How well do first-principles methods describe GdCu5 (F-43m)?

Lattice constant a
- calculated, PBEsol: 6.958 Å
- experiment: 7.06 Å (AuBe5 type)